{"compound": "Ba2BiI", "space_group": "R-3m", "method": "WC", "remark": "doubtful: it includes the strain energy of another functional's geometry", "ΔHf [eV atom⁻¹]": -1.42}